Calculated properties

Task: estimate the r²SCAN result for Hf6CoCu in I4/mmm, #139.
Answer: elastic constant (C11) 196 GPa, elastic constant (C12) 85.2 GPa, elastic constant (C13) 87.0 GPa, elastic constant (C33) 169 GPa, elastic constant (C44) 75.5 GPa and elastic constant (C66) 73.8 GPa

Task: estimate the r²SCAN result for SrRuRhAs2 in I-4m2, #119.
Answer: electrons per atom (filled shells, Ru 4d) 7.4, band centre from the Fermi level (filled shells, Ru 4d) -2.78 eV, electrons per atom (filled shells, Rh 4d) 8.3, band centre from the Fermi level (filled shells, Rh 4d) -3.27 eV, electrons per atom (filled shells, As 4s) 1.7 and band centre from the Fermi level (filled shells, As 4s) -12.06 eV